compound & symmetry & case & method & result \\
\hline
orthorhombic BeZnSe$_{2}$ & Pna2$_{1}$ & - & r2SCAN & calculated largest energy gap near the Fermi level 3.171 eV; calculated highest occupied to lowest unoccupied eigenvalue gap 3.171 eV \\
ZrWN2 & P-6m2 & Hf substituting for Zr, 1 in 8 & r2SCAN & unit cell dimension a 3.656 Å; lattice parameter c 4.414 Å; average nearest-neighbor distance at the 5-coordinate dopant site 2.114 Å; atomic volume change ΔΩ/Ω$_{0}$ -0.217 % \\
tetragonal ordered Zr$_{0.5}$Ti$_{1.5}$NbSb & I4mm & - & PET-OMat-S (machine-learned potential) & incompressibility 120 GPa \\
rhombohedral Ca$_{2}$RhAl$_{3}$ & R$\bar{3}$m & La incorporated on the Ca sublattice (La$_\text{Ca}$), 1 out of 8 & optB86b-vdW & density of electronic states g(E) within roughly 0.4 eV on either side of the Fermi level 0.538 states/eV per atom \\